monoclinic ZrO2 (P21/c), Cr on Zr's site, charge 0, spin 1, about C1 symmetry, nucleus: O with 1 Cr at 2.02 Å and 3 Zr at 2.19 to 2.30 Å, 2.02 Å from the atom with the most spin by DFT-HSE06 => p-orbital spin population in the atom's PAW sphere -0.021 electrons
α-Al2O3 (R-3c, no. 167), oxygen-yttrium pair (O_i–Y_Al), charge +1, spin 1/2, about C1 symmetry, nucleus: O with 1 O at 1.32 Å, 1 Al at 1.79 Å and 1 Y at 2.45 Å, part of the defect and with the most spin by DFT-HSE06 => p-orbital spin population in the atom's PAW sphere 0.444 electrons
baddeleyite-type HfO2, zirconium-titanium pair (Zr_Hf–Ti_Hf), charge -1, spin 1/2, about C1 symmetry, nucleus: O with 2 Hf at 2.00 to 2.09 Å and 1 Ti at 2.05 Å, 2.05 Å from the atom with the most spin by DFT-HSE06 => p-orbital spin population in the atom's PAW sphere 0.001 electrons
AlN, vacancy-gallium pair (V_N–Ga_Al), charge 0, spin 1/2, about C1 symmetry, nucleus: N with 4 Al at 1.88 to 1.90 Å, 4.79 Å from the atom with the most spin by DFT-HSE06 => p-orbital spin population in the atom's PAW sphere 0.022 electrons
β-Ga2O3 (C2/m, no. 12), silicon-beryllium pair (Si_Ga–Be_Ga), charge +1, spin 1/2, on the Ga site with 4 O at a mean 1.84 Å and the Ga site with 4 O at a mean 1.84 Å, about Cs symmetry, nucleus: O with 1 Be at 1.60 Å and 2 Ga at 1.83 to 1.93 Å, 2.7 Å from the atom with the most spin, mean of 2 alike by DFT-HSE06 => p-orbital spin population in the atom's PAW sphere 0.018 electrons